rhombohedral CaMgTe2 (space group R-3m, no. 166) by PBEsol on HSE06 bands+SOC => one-third of the trace of the electron mobility tensor at 300 K 110.3 cm²/Vs, electron mobility (⊥ c, 300 K) 104.0 cm²/Vs, electron mobility parallel to c at 300 K 122.9 cm²/Vs, average electron mobility in the strained plane at 300 K 104.0 cm²/Vs, out-of-plane electron mobility at 300 K under in-plane strain 122.9 cm²/Vs, directionally averaged hole mobility at 300 K 52.30 cm²/Vs
tetragonal AsB2P (space group P-4m2, no. 115) by PBEsol on HSE06 bands+SOC (remark: doubtful) => one-third of the trace of the electron mobility tensor at 300 K 868.9 cm²/Vs, electron mobility (⊥ c, 300 K) 801.3 cm²/Vs, electron mobility parallel to c at 300 K 1004 cm²/Vs, directionally averaged hole mobility at 300 K 2406 cm²/Vs, 300 K ab-plane hole mobility μh 2308 cm²/Vs, μh (∥ c, 300 K) 2601 cm²/Vs
cubic cadmium(II) sulfide (space group F-43m, no. 216) by PBEsol on HSE06 bands+SOC => one-third of the trace of the electron mobility tensor at 300 K 411.9 cm²/Vs, directionally averaged hole mobility at 300 K 29.59 cm²/Vs; vs experimental value: electron mobility 20 cm²/(V s) (sphalerite); CdS (wurtzite, P63mc): hole mobility 50 cm²/(V s) (300 K)
trigonal Mg2N2Sr (space group P-3m1, no. 164), +0.75% strain applied along the [1-100] axis by PBEsol on HSE06 bands+SOC => one-third of the trace of the electron mobility tensor at 300 K 306.2 cm²/Vs, electron mobility parallel to the applied stress at 300 K 283.9 cm²/Vs, average μe perpendicular to the stress direction at T = 300 K 317.4 cm²/Vs
monoclinic HfS3 (hafnium trisulfide) (space group P21/m, no. 11), -1.5% strain applied along the [010] axis by PBEsol on HSE06 bands+SOC => one-third of the trace of the electron mobility tensor at 300 K 72.71 cm²/Vs, electron mobility parallel to the applied stress at 300 K 133.3 cm²/Vs, average μe perpendicular to the stress direction at T = 300 K 42.40 cm²/Vs, directionally averaged hole mobility at 300 K 38.12 cm²/Vs, μh along the stress axis at 300 K 81.48 cm²/Vs, 300 K mobility of holes averaged over directions perpendicular to the stress 16.44 cm²/Vs
tetragonal C3GeSi4 (space group I-42m, no. 121), -0.8% strain applied along the [001] axis by PBEsol on HSE06 bands+SOC (remark: doubtful) => one-third of the trace of the electron mobility tensor at 300 K 2544 cm²/Vs, electron mobility parallel to the applied stress at 300 K 1679 cm²/Vs, average μe perpendicular to the stress direction at T = 300 K 2976 cm²/Vs, directionally averaged hole mobility at 300 K 207.2 cm²/Vs, μh along the stress axis at 300 K 162.6 cm²/Vs, 300 K mobility of holes averaged over directions perpendicular to the stress 229.5 cm²/Vs
ZnSiN2 (space group I-42d) by PBEsol on HSE06 bands+SOC => one-third of the trace of the electron mobility tensor at 300 K 393.1 cm²/Vs, electron mobility (⊥ c, 300 K) 440.6 cm²/Vs, electron mobility parallel to c at 300 K 298.1 cm²/Vs, average electron mobility in the strained plane at 300 K 440.6 cm²/Vs, out-of-plane electron mobility at 300 K under in-plane strain 298.1 cm²/Vs, directionally averaged hole mobility at 300 K 45.00 cm²/Vs
hexagonal ordered Mg0.5Zn0.5O (space group P-6m2, no. 187), at 8 GPa by PBEsol on HSE06 bands+SOC => one-third of the trace of the electron mobility tensor at 300 K 269.6 cm²/Vs, electron mobility (⊥ c, 300 K) 284.9 cm²/Vs, electron mobility parallel to c at 300 K 239.2 cm²/Vs
Al4NP2As (space group P-4m2) by PBEsol on HSE06 bands+SOC => one-third of the trace of the electron mobility tensor at 300 K 923.3 cm²/Vs, electron mobility (⊥ c, 300 K) 897.8 cm²/Vs, electron mobility parallel to c at 300 K 974.3 cm²/Vs, directionally averaged hole mobility at 300 K 62.12 cm²/Vs, 300 K ab-plane hole mobility μh 81.54 cm²/Vs, μh (∥ c, 300 K) 23.27 cm²/Vs
rhombohedral AlIn2N4Sc (space group R-3m, no. 166), +3.6% equibiaxial strain in (0001) by PBEsol on HSE06 bands+SOC => one-third of the trace of the electron mobility tensor at 300 K 612.2 cm²/Vs, average electron mobility in the strained plane at 300 K 602.7 cm²/Vs, out-of-plane electron mobility at 300 K under in-plane strain 631.3 cm²/Vs, directionally averaged hole mobility at 300 K 32.49 cm²/Vs, hole mobility at 300 K averaged over directions in the strained plane 18.66 cm²/Vs, 300 K hole mobility in the direction normal to the strained plane 60.16 cm²/Vs
trigonal S2Sr3Te (space group P-3m1, no. 164) by PBEsol on HSE06 bands+SOC => one-third of the trace of the electron mobility tensor at 300 K 53.96 cm²/Vs, electron mobility (⊥ c, 300 K) 54.54 cm²/Vs, electron mobility parallel to c at 300 K 52.79 cm²/Vs
SnPbS2 (space group Pm) by PBEsol on HSE06 bands+SOC (remark: doubtful: the result may have an error that comes from the set-up or the analysis) => one-third of the trace of the electron mobility tensor at 300 K 550.5 cm²/Vs